{"formula": "wurtzite aluminium nitride", "case": "S-Mg pair (SN–MgAl), charge +1, spin 1/2, about Cs symmetry, nucleus: S with 3 Al at 2.19 to 2.22 Å and 1 Mg at 2.35 Å, part of the defect, 3.16 Å from the atom with the most spin", "xc": "HSE06", "∫(ρ↑ − ρ↓) dV over the atom's Voronoi cell [electrons]": 0.052, "s-projected spin magnetization within the atom's PAW sphere [electrons]": 0.003, "p contribution to the site's PAW-sphere spin magnetisation [electrons]": 0.038}